First-principles data

We ran r2SCAN on r2SCAN+rVV10 geometries on a C atom (in C2H6N; bonded to 3 H and N; one of 2 alike) of reacted Sn(NMe2)4 (split into C6H18N3Sn (on Ru) and C2H6N (on Ru)) on bare Ru(0001) (coverage 0.99 per nm²) (remark: other products may be lower) and found that its Bader charge on C in the ground state is 0.34 e, its Bader atomic charge q(C) in the core-hole final state, hole charge counted is -0.78 e, its ΔN_Bader of the adsorbate (core-hole state minus ground state, overestimates charge transfer) is 0.64 and its range of initial-state C 1s core-level shifts among like atoms (max − min) is 0.18 eV. When Cu_i diffusion in Ta (space group No. 229) is calculated with r2SCAN (remark: not checked against measurements), the solution energy at the highest saddle point, relative to bulk Cu is 3.46 eV.